Neutral Va(N) in NbMo₃C₂N₂ (space group No. 187) (32-atom cell) was studied in mBEEF, where its density of states within about 0.4 eV of the Fermi level equals 0.309 states/eV per atom.

Ru₂RhCo₂Al₅ (space group No. 6) was studied in r2SCAN, where its density of states within about 0.4 eV of the Fermi level equals 0.408 states/eV per atom and its energy of mixing from Ru3Co2Al5 and Rh3Co2Al5 in the P2/m structure equals -22.88 meV/atom.

Within rVV10, Nb(Ta) (next to 4 S and 2 Se) in Ta₃MoS₆Se₂ (space group No. 44) (1 in 6) is found to have a density of states within about 0.4 eV of the Fermi level of 0.570 states/eV per atom.

Zr(Ti) (site 3 of 4) in WTi₂C₂Si (space group No. 156) (1 in 16) was studied in r2SCAN (remark: doubtful: the cells may differ in a second way, such as a distortion that only some of them made, so their differences needn't come from the stated change), where its density of states within about 0.4 eV of the Fermi level equals 0.362 states/eV per atom.

Within r2SCAN, Ba₂SrPd₄Bi₃ (space group No. 21) is found to have a density of states within about 0.4 eV of the Fermi level of 0.464 states/eV per atom.

Within PBEsol, neutral Nᵢ in NpH₃ (space group No. 164) (48-atom cell) is found to have a density of states within about 0.4 eV of the Fermi level of 1.074 states/eV per atom, a net spin moment of the cell of 0.002 μB and a largest spin moment on one atom of 2.732 μB.

Within PBEsol, Na substituting for Sr in infinite-layer SrCuO2 (space group P4/mmm) (1 in 8) is found to have a density of states within about 0.4 eV of the Fermi level of 0.343 states/eV per atom.

Neutral Va(Rh) in Hf₃ZrRh₂ (space group No. 123) (24-atom cell) was studied in r2SCAN+SOC, where its density of states within about 0.4 eV of the Fermi level equals 0.833 states/eV per atom.

Mn5Si3-type Zr₅Si₃ (space group No. 193) was studied in r2SCAN+rVV10, where its density of states within about 0.4 eV of the Fermi level equals 0.481 states/eV per atom.

Li substituting for Mn in MnAl6 (space group Cmcm) (1 in 4) was studied in PBEsol, where its density of states within about 0.4 eV of the Fermi level equals 0.377 states/eV per atom.

MgAu₅Ag₂ (space group No. 12) was studied in OFR2, where its density of states within about 0.4 eV of the Fermi level equals 0.285 states/eV per atom.

Co₃Al₂Si (space group No. 123) was studied in rMS-RPBEl, where its density of states within about 0.4 eV of the Fermi level equals 0.320 states/eV per atom, its spin polarisation near the Fermi level equals 52.64 % and its largest spin moment on one atom equals 0.642 μB.

Cl(Te) (site 2 of 2) in RhPd₃Te₆ (space group No. 146) (1 in 18) was studied in MS-PBEl, where its density of states within about 0.4 eV of the Fermi level equals 0.499 states/eV per atom.

Cu substituting for Fe in cubic BaFeO3 (space group Pm-3m) (1 in 7) was studied in PBEsol, where its density of states within about 0.4 eV of the Fermi level equals 0.182 states/eV per atom, its spin polarisation near the Fermi level equals -11.90 %, its net spin moment of the cell equals 21 μB and its largest spin moment on one atom equals 2.609 μB.

A neutral Ga-on-Rh antisite in Rh2Ga5 (space group P-1) (28-atom cell) was studied in r2SCAN, where its density of states within about 0.4 eV of the Fermi level equals 0.265 states/eV per atom.

Within r2SCAN, ZrNbO₄ (space group No. 109) is found to have a density of states within about 0.4 eV of the Fermi level of 0.492 states/eV per atom.